DFT results

crystal  symmetry  system  method  remark  result
ScCuSnS3  #36  chlorine at the sulfur position (next to 1 Cu, 2 Sc and 1 Sn), dopant: Cl, 16.7%  PBEsol  -  computed gap between filled and empty levels 0.000 eV
(0001) Y4RuIr2 surface  #166  15.5 Å thick film  PBEsol+DMFT  -  largest lasting moment of a d shell in the paramagnet 0.099 μB; largest instantaneous moment of a d shell 1.453 μB; mass enhancement of the quasiparticles 1.037
Ga3Al2PAs4  P1  Ge substituting for As (site 4 of 4), 1 in 12  LDA  doubtful: it includes the strain energy of another functional's geometry  substitution energy 1.27 eV
(10-10) ScTiNi surface  #189  9.1 Å thick film  HSE06  doubtful: it includes the strain energy of another functional's geometry  surface energy 2.15 J/m²
Ti2Rh  #139  sodium at the rhodium position, sublattice concentration 1/9  HSE06  -  density of states within about 0.4 eV of the Fermi level 0.435 states/eV per atom
(110) ScHf4Zn5 surface  #123  6.9 Å thick film  r2SCAN+SOC  doubtful: it includes the strain energy of another functional's geometry  surface energy 1.81 J/m²
Zr2Pt2GaAl  P-6m2  Si substituting for Ga, 1 in 6  HSE06  -  substitution energy -0.21 eV
(100) Bi2CuO4 surface  #139  9.8 Å thick film  r2SCAN+SOC  -  density of states within about 0.2 eV of the Fermi level 0.158 states/eV per atom
Sc3HfC2S2  #156  tellurium at the sulfur position (next to 3 Hf and 3 Sc), sublattice concentration 1/8  r2SCAN+SOC  -  density of states within about 0.4 eV of the Fermi level 0.271 states/eV per atom
WMoIr3Co3  P-6m2  Fe substituting for Co, 1 in 9  r2SCAN  -  lattice constant a 5.367 Å; lattice constant c 4.265 Å; mean distance from the doped site to its 12 nearest neighbours 2.666 Å; change in volume per atom 0.230 %
Sr2Ni3  -  (110) surface slab, t ≈ 9 Å, outermost Sr atoms replaced with Ba  vdW-DF2  -  work function 2.94 eV
ZrTaRu  -  (110) surface slab, t ≈ 11 Å, outermost Ru atoms replaced with Fe  LDA  -  density of states within about 0.2 eV of the Fermi level 0.889 states/eV per atom
ordered Si0.5Ge0.25Sn0.25  #10  -  LDA  doubtful: it includes the strain energy of another functional's geometry  formation energy 0.13 eV per atom
BaCaPtAl  #160  potassium at the barium position, sublattice concentration 1/7  r2SCAN  -  lattice constant a 4.336 Å; lattice constant c 24.82 Å; mean distance from the doped site to its 6 nearest neighbours 3.601 Å; change in volume per atom -0.290 %
Ta2CoAl3  #166  tungsten at the tantalum position, sublattice concentration 1/8  r2SCAN  -  substitution energy 0.42 eV
ordered In0.6Al0.4P  #8  -  PBEsol  doubtful: two programs disagree under PBEsol  mean electron effective mass 0.12 electron masses